r2SCAN meta-GGA gives orthorhombic NiCo4Si10 (Immm, #71) a formation energy of -0.43 eV/atom. r2SCAN meta-GGA predicts that orthorhombic Ti3Zr3Hf2Si8 (Pmm2, #25) has a formation energy of -0.50 eV/atom.